Tl2SnTe5 (I4/mcm): calculated and measured properties

Density
- calculated, DFT-r2SCAN: 6.96 g/cm³
- calculated, r²SCAN+rVV10: 7.25 g/cm³
- experiment: 7.4 g/cm³ (tetragonal, X-ray density, calculated from lattice parameters)
- experiment: 7.54 g/cm³ (tetragonal, directly measured density)